Simulation summary

revPBE gives PdPtGeSi (#26) a DOS near EF (about ±0.2 eV) of 0.247 states/eV per atom.
DFT (PBE) gives FeNiB (iron nickel boride) (#46) (+1.2% biaxial strain in the (001) plane) a DOS near EF (about ±0.2 eV) of 0.724 states/eV per atom, an electron spin polarization in an energy window around EF of -47.92 %, a largest atomic spin magnetic moment of 2.156 μB, an E_strain of 2.357 meV per atom and an avg. in-plane stress (+ = tension) of 4.003 GPa.